Simulation summary

Within r2SCAN+rVV10, a surface Si atom (bonded to 4 Ni and Si, and to Pt of the adsorbate; 0.1 Å above the adsorbate-free surface's top heavy atom) beside reacted Pt(MeCp)Me3 (split into C2H6Pt (on Ni and Si), C6H7 (on Ni and Si) and CH3 (on Si)) on bare (010) surface of NiSi (space group Pnma, b < a and b < c) (coverage 0.89 per nm²) (remark: the thin slab distorts; the surface is metastable, as it has a lower form; other products may be lower) is found to have a shortest bond length Si-Ni of 2.28 Å, a longest bond length Si-Ni of 2.46 Å, a bond length Si-Si of 2.51 Å and a bond length Si-Pt (to the adsorbate) of 2.37 Å.